DFT results

* Sr2SeS (space group R-3m): HSE06 calculated band gap 3.2 eV
* dilithium cuprate (space group Immm): r²SCAN density 3.75 g cm⁻³, energy of cohesion 4.10 eV per atom; vs measured: density 3.68 g/cm³ (single crystal, X-ray diffraction)
* Ti5PtBa6O18 (space group P3m1): r²SCAN+rVV10 modulus of rigidity 79 GPa, Young's modulus E 200 GPa
* VMg3O4 (space group P2/c): r²SCAN+U modulus of rigidity 127 GPa, Young's modulus E 306 GPa
* (51-2) InMgAgSe3 surface (space group Cm): r²SCAN+rVV10 surface energy γ 0.5 J/m²
* Pt2CoHf (space group P4/mmm): r²SCAN mean atomic volume 15 Å³/atom
* (111) ZnSr2Si3 surface (space group Fmmm): r²SCAN surface energy γ 0.7 J/m²
* (301) Pd8Te surface (space group I4/mmm): r²SCAN E_vac − E_F 5.0 eV
* (001) Mo7Ta surface (space group Immm), sites: 1: RPA, on RPBE's structures E_ads(S) from the RPA -3.39 eV
* Li2GeTe3 (space group Cmc21): HSE06 calculated band gap 1.5 eV
* (11-22) Ir2SnO6 surface (space group P-31m): r²SCAN+rVV10 surface energy γ 1.8 J/m²
* MgEr2Se4 (space group Pnma): r²SCAN+rVV10 (remark: 4f moments left out) magnetization M 0.0 μB/atom
* CdNaGeAs2 (space group P-1): r²SCAN density 4.83 g cm⁻³, formation energy with respect to competing phases 24 meV per atom, energy of cohesion 2.66 eV per atom
* (100) barium magnesium diphosphate surface (space group P21/c): r²SCAN ionization energy 5.7 eV
* Nb2F5 (space group Im-3m): r²SCAN+rVV10 density 5.16 g cm⁻³, formation energy with respect to competing phases -142 meV per atom, energy of cohesion 5.58 eV per atom; vs measured: density 4.91 g/cm³ (cubic)
* CdAg4Pm (space group F-43m): r²SCAN ΔE_f -0.2 eV per atom